Calculated properties

trigonal Ti6Al2O (10-10) surface [No. 164], 9.9 Å slab by SevenNet-0 (machine-learned potential) => surface energy 1.57 J/m2
Ca3IrIn3Ge2 [P-62m], (10-10) surface, 19.0 Å film by PBEsol => surface energy 0.97 J/m2
TiPt2Cu [P4/mmm], (110) surface, 11.4 Å film by MACE-MPA-0 (machine-learned potential) => surface energy 1.43 J/m2
MgScZnIn [F-43m], (110) surface, 12.0 Å film by PET-OMat-S (machine-learned potential) => surface energy 0.71 J/m2